{"compound": "TaCr", "space_group": "P63/mmc, no. 194", "method": "r²SCAN", "Ta 5d electron count per atom (filled states)": 4.0, "occupied Ta 5d band center relative to the Fermi level [eV]": -2.31, "Cr 3d electron count per atom (filled states)": 5.1, "occupied Cr 3d band center relative to the Fermi level [eV]": -2.02}
{"compound": "LiCe5Te8", "space_group": "C2, no. 5", "method": "r2SCAN+rVV10", "energy above hull (E_hull) [meV/atom]": 9, "E_coh per atom [eV per atom]": 4.77, "mass per unit volume [g/cm^3]": 6.58, "formation energy with SOC [eV per atom]": -1.661}
{"compound": "Pb2CdI6", "space_group": "P-31m, no. 162", "method": "r2SCAN+rVV10 shifted to the HSE06 gap", "long-wavelength refractive index": 2.39, "high-frequency dielectric constant": 5.71, "index of refraction n for 589 nm light": 2.56, "birefringence Δn at long wavelengths": 0.069, "birefringence (λ = 589 nm)": 0.091, "Abbe number": 11}
{"compound": "Ag3SbI2F6", "space_group": "C2/m, no. 12", "method": "r²SCAN", "mean atomic volume [Å³/atom]": 21.0}